Simulation summary

[HSE06] HgMgRb2F6 (space group #225): E_f = -2.73 eV/atom
[r2SCAN+rVV10] B4N2PSb (space group #8), -3% biaxial strain in the (100) plane: unit cell dimension a = 13.74 angstrom, lattice parameter b = 2.583 angstrom, unit cell dimension c = 5.187 angstrom, calculated density = 4.241 g/cm³, average nearest-neighbor distance ⟨d_NN⟩ = 1.621 angstrom, shortest bond length from B to its first coordination sphere = 1.407 angstrom
[r2SCAN+D3(BJ)] C7H8As2O2 (space group #9): electron band mass = 0.77 m₀
[rev-vdW-DF2] TlInCl6 (space group C2), -1.2% biaxial strain in the (001) plane: electron band mass = 0.66 m₀